{"compound": "clean Cu2O(111)", "system": "I atom (in H2ISi; bonded to Si, and to Cu of the surface) of reacted SiH2I2 (split into H2ISi (on Cu and O) and I (on Cu)), adsorbed at a surface density of 0.81 × 10¹⁴ per cm²", "method": "r2SCAN+rVV10", "remark": "another termination may be more stable; the surface is metastable, as it has a lower form; includes a rearrangement of the slab; other products may be lower", "bond distance R(I–Si) [Å]": 2.58, "I–Cu bond length to the surface [Å]": 2.47, "vertical position with respect to the top non-H surface atom prior to adsorption [Å]": 1.8}
{"compound": "Si0.5Ge0.5(100)-(2×1), with one Cl on each dimer atom", "system": "I atom (in H2ISi; bonded to Si) of reacted SiH2I2 (split into ClH2ISi (with Cl from the slab, with no bond to the surface) and I (on Ge)), coverage 0.82 per nm²", "method": "r2SCAN+rVV10", "remark": "one random arrangement of the alloy; other products may be lower", "bond distance R(I–Si) [Å]": 2.44, "vertical position with respect to the top non-H surface atom prior to adsorption [Å]": 3.5}
{"compound": "hydroxyl-covered monoclinic HfO2(-111) with OH densities of 2.3 nm⁻² (terminal) and 2.3 nm⁻² (bridging)", "system": "I atom (bonded to Si; one of 2 alike) of intact adsorbed SiI4, adsorbed at a surface density of 0.76 × 10¹⁴ per cm²", "method": "r2SCAN+rVV10", "remark": "partly dissociated, with a bond stretched by over 18%; at best metastable, as a reacted form is lower", "bond distance R(I–Si) [Å]": 2.47, "vertical position with respect to the top non-H surface atom prior to adsorption [Å]": 2.5}